Computed values

| Compound | Case | Theory | Remark | Result |
|---|---|---|---|---|
| Ga interstitial in a-Ru$_{70}$Ta$_{30}$ | relaxation started from the biggest holes in the network, averaged over sites | r²SCAN | not checked against measurements; a learned potential made the glass; other atoms move most in some hops | solution energy at the easiest hop's saddle (against bulk Ga) 1.01 eV |
| Na interstitial in a-Ta$_{2}$N | relaxation started from the biggest holes in the network, averaged over sites | r²SCAN | this method missed its lab check; a learned potential made the glass; the glass settled further at some sites; a lower path may be missing; an estimate, as the glass settled further at some sites; single hops understate the barrier to diffusion | solution energy at the easiest hop's saddle (against bulk Na) 4.15 eV |
| an extra In atom in amorphous Ru72B28 | relaxed from the largest voids, mean over sites | PBEsol on r2SCAN geometries | not checked against measurements; a learned potential made the glass; other atoms move most in some hops | solution energy at the easiest hop's saddle (against bulk In) 3.91 eV |
| Hf interstitial in a-Cu$_{50}$Zr$_{50}$ | relaxation started from the biggest holes in the network, averaged over sites | RPBE on r2SCAN geometries | not checked against measurements; a learned potential made the glass; other atoms move most in some hops | solution energy at the easiest hop's saddle (against bulk Hf) 1.70 eV |